Simulation summary

Crystal  Space group  System  Theory  Calculated minimum direct energy gap [eV]
rhombohedral Mg$_2$Zn$_2$S$_3$Te  R3m  -0.75% biaxial strain parallel to (0001)  PBEsol+D3(BJ)  0.174